{"compound": "Al5 Cu2", "space_group": "C2/c, #15", "method": "r²SCAN", "nearest neighbours (Cu–Al) [Å]": 2.40}